Calculated properties

| Formula | Symmetry | Functional | Mean distance from the Re site to its 12 nearest neighbours [Å] |
|---|---|---|---|
| monoclinic RePd6Au2 | C2/m, no. 12 | DFT (PBEsol) | 2.746 |